Calculated properties

an N dangling bond (backed by three Ga) with added H near the interface of Si3N4 on the polar faces of GaN, 1.0 Å into the GaN from interface 2, the N face, (000-1), of GaN against Si3N4 by r²SCAN (remark: one site in one model; shallow levels aren't counted; a lower structure may be missing; a form with H as a separate proton is probably lower) -> stable charge state q for EF anywhere in the GaN band gap 0.00 e
Si on Ga's site near the interface of Al2O3 on GaN(0001), 0.9 Å into the GaN from interface 1, the Ga face, (0001), of GaN against Al2O3 by HSE (remark: one site in one model; shallow levels aren't counted) -> stable charge state q for EF anywhere in the GaN band gap 1 e
V_O–F complex near the Al2SiO5/GaN(0001) interface, a-Al2SiO5/GaN(000-1) N-face, interface 2, 1.1 Å into the a-Al2SiO5 by r²SCAN (remark: one site in one model; shallow levels aren't counted) -> stable charge state q for EF anywhere in the GaN band gap 1 e
near-interface Ga dangling bond (three N neighbours) with an extra F, SiO2 on GaN(1-100), GaN side of interface 2, d = 0.7 Å by HSE (remark: one site in one model; shallow levels aren't counted; a lower structure may be missing) -> stable charge state q for EF anywhere in the GaN band gap 0.00 e
near-interface Ga dangling bond (three N neighbours) with an extra F, HfO2 on GaN(0001), 0.7 Å from the HfO2/Ga-face GaN(0001) interface (interface 1), on the GaN side by r²SCAN (remark: one site in one model; shallow levels aren't counted; a lower structure may be missing; the passivant also bonds to other atoms) -> stable charge state q for EF anywhere in the GaN band gap 0.00 e
Al on Ga's site near the interface of pseudomorphic Al0.25Ga0.75N on GaN(0001), 1.6 Å into the GaN from interface 2, the N face, (000-1), of GaN against Al0.25Ga0.75N, at a site bonded to 4 N by TASK (remark: one site in one model; shallow levels aren't counted) -> stable charge state q for EF anywhere in the GaN band gap 0.00 e